Compound & Symmetry & System & Method & Remark & Result \\
\hline
α-Al2O3 & R-3c & interstitial Ru, in the lowest form on its migration path & PBEsol & not checked against measurements & lowest principal value of the elastic dipole tensor for q = +2, E_F = E_VBM (positive = expansive) 15.7 eV; elastic dipole tensor, middle principal component, q = +2, E_F at VBM, positive if the defect expands the lattice 15.7 eV; highest principal component of the elastic dipole tensor, P_max (charge state +2, Fermi level at the valence band maximum, positive for expansion of the host) 36.8 eV \\
monoclinic HfO2 & - & defect pair of a Si dopant on a Hf site and an interstitial H atom (Si_Hf–H_i), in its lowest form at each charge & DD-r²SCAN & not checked against measurements & lowest principal value of the elastic dipole tensor for q = -1, E_F = E_VBM (positive = expansive) 6.2 eV; elastic dipole tensor, middle principal component, q = -1, E_F at VBM, positive if the defect expands the lattice 12.2 eV; highest principal component of the elastic dipole tensor, P_max (charge state -1, Fermi level at the valence band maximum, positive for expansion of the host) 15.5 eV \\